First-principles data

harmonic transition-state theory on RPBE//rev-vdW-DF2 predicts that the surface reaction SiClF2* → SiClF* + F* over ZrSi2(021), Si-terminated, axes c < a < b has a log₁₀ of the forward rate constant k_f (s⁻¹) at 200 °C of -0.5, a log₁₀ of the forward rate constant k_f (s⁻¹) at 300 °C of 1.7, a log₁₀ of the forward rate constant k_f (s⁻¹) at 400 °C of 3.3 and a log10 of the reverse rate coefficient in s⁻¹ per surface site at 300 °C, for unit coverages of the reacting species of 0.9.

harmonic transition-state theory on optB88-vdW//rev-vdW-DF2 predicts that the reaction Ru(cyclo[C(C(CH3)2)CHCHC(CH3)CHCH])(tmm)* → Ru(tmm)* + cyclo[C(C(CH3)2)CHCHC(CH3)CHCH]* on Ru(0001) (tmm: trimethylenemethane) (remark: the same calculation in rev-vdW-DF2 missed its lab check on barriers; an adsorbate's ring lies on the surface, and has nearly left its metal) has a log₁₀ of the forward rate constant k_f (s⁻¹) at 200 °C of 4.0, a log₁₀ of the forward rate constant k_f (s⁻¹) at 300 °C of 5.4 and a log₁₀ of the forward rate constant k_f (s⁻¹) at 400 °C of 6.4.